Task: estimate the r2SCAN result for Nb6FeIn intermetallic (space group No. 200).
Answer: electron occupation of the 4d subshell per niobium atom 4.3, Nb 4d-band center vs. EF (occupied states) -1.94 eV, electron occupation of the 3d subshell per iron atom 6.6, Fe 3d-band center vs. EF (occupied states) -2.64 eV, electron occupation of the 5s subshell per indium atom 1.0 and In 5s-band center vs. EF (occupied states) -6.76 eV

Q: What does r²SCAN+rVV10 give for Cd1 Cl3 F1 Rb2 (space group No. 71)?
A: The electron occupation of the 4p subshell per rubidium atom is 6.0, the VBM-referenced center of mass of the occupied Rb 4p partial DOS is -8.46 eV, the electron occupation of the 4d subshell per cadmium atom is 10, the VBM-referenced center of mass of the occupied Cd 4d partial DOS is -6.02 eV, the electron occupation of the 3p subshell per chlorine atom is 5.7 and the VBM-referenced center of mass of the occupied Cl 3p partial DOS is -0.99 eV.

Q: What does r2SCAN give for lanthanum iridium copper germanide (LaIrCuGe2) (space group No. 119)?
A: The electron occupation of the 5d subshell per lanthanum atom is 2.2, the La 5d-band center vs. EF (occupied states) is -2.70 eV, the electron occupation of the 4f subshell per lanthanum atom is 0.2, the La 4f-band center vs. EF (occupied states) is -2.02 eV, the electron occupation of the 5d subshell per iridium atom is 8.1 and the Ir 5d-band center vs. EF (occupied states) is -2.92 eV.

Task: estimate the r²SCAN+rVV10 result for thallium arsenide (Tl4As) (space group No. 125).
Answer: electron occupation of the 6s subshell per thallium atom 1.6, Tl 6s-band center vs. EF (occupied states) -5.65 eV, electron occupation of the 6p subshell per thallium atom 1.4, Tl 6p-band center vs. EF (occupied states) -3.68 eV, electron occupation of the 4s subshell per arsenic atom 1.7 and As 4s-band center vs. EF (occupied states) -10.32 eV